Simulation summary

r2SCAN meta-GGA run on Ca4Si2O7F2 (P21/c) finished: heat of formation = -3.51 eV per atom
r2SCAN meta-GGA run on intermetallic Sc₂IrCuAl₄ (No. 38) finished: heat of formation = -0.72 eV per atom
r2SCAN meta-GGA run on intermetallic Ag₂Zn₃Al₂ (No. 12) finished: heat of formation = 0.02 eV per atom
r2SCAN+rVV10 run on potassium cerium cadmium sulfide (K₃Ce₃CdS₈) (No. 12) finished: heat of formation = -1.75 eV per atom
r2SCAN+rVV10 run on C10H20O6 (P21) finished: heat of formation = -0.46 eV per atom
r2SCAN+U run on magnesium tantalum molybdenum oxide (Mg₂TaMoO₆) (No. 11) finished: heat of formation = -2.79 eV per atom
r2SCAN+rVV10 run on Ag2Te2Se (P-1) finished: heat of formation = 0.02 eV per atom
r2SCAN meta-GGA run on SrMg3Ga2 (C2/m) finished: heat of formation = -0.31 eV per atom
r2SCAN+rVV10 run on cesium americium sulfide (CsAmS₄) (No. 125) finished: heat of formation = -1.30 eV per atom
r2SCAN meta-GGA run on Pb₄ZrSb₃O₁₃ (No. 160) finished: heat of formation = -1.79 eV per atom
r2SCAN+rVV10 run on K2Cd2SeS2 (C2/m) finished: heat of formation = -1.03 eV per atom
r2SCAN meta-GGA run on La2Ni3RuSb4 (P-4m2) finished: heat of formation = -0.69 eV per atom
r2SCAN meta-GGA run on ordered MnCoPdGa₀.₅Al₀.₅ (No. 115) finished: heat of formation = -0.47 eV per atom
r2SCAN meta-GGA run on sodium yttrium scandium selenide (Na₄YSc₃Se₈) (No. 166) finished: heat of formation = -1.87 eV per atom
r2SCAN meta-GGA run on Ba₃Zn₂(BO₃)₃F (No. 62) finished: heat of formation = -2.77 eV per atom
r2SCAN meta-GGA run on intermetallic CrFeAl₁₂ (No. 38) finished: heat of formation = -0.09 eV per atom
r2SCAN meta-GGA run on intermetallic NbPd₅Cu₂ (No. 139) finished: heat of formation = -0.29 eV per atom
r2SCAN meta-GGA run on RhZn2 (Pnma) finished: heat of formation = -0.42 eV per atom
r2SCAN meta-GGA run on Ca3Ag3Zn8 (Immm) finished: heat of formation = -0.26 eV per atom
r2SCAN meta-GGA run on HfTiZn2In (Amm2) finished: heat of formation = -0.26 eV per atom
r2SCAN+rVV10 run on cesium calcium chloride (Cs₄Ca₃Cl₁₀) (No. 139) finished: heat of formation = -2.65 eV per atom
r2SCAN+U run on CaCoTeO6 (Cc) finished: heat of formation = -1.71 eV per atom
r2SCAN meta-GGA run on tantalum germanide (TaGe₂) (No. 139) finished: heat of formation = -0.15 eV per atom
r2SCAN+rVV10 run on Ac₂MgN₂I₂ (No. 139) finished: heat of formation = -1.55 eV per atom